- a-SiO2 (4.1 OH/nm²), (tert-butylimido)tris(dimethylamido)tantalum adsorbed, 1.45 nm² slab cell, gas phase at 10 Pa: transition-state theory on optB88-vdW//r²SCAN+rVV10 (remark: not checked against measurements; one patch of a glass that a learned potential made; the slab has a lower form) log10 of the equilibrium fractional coverage of the molecular (non-dissociated) precursor state at 250 °C, ignoring its reactions -0.5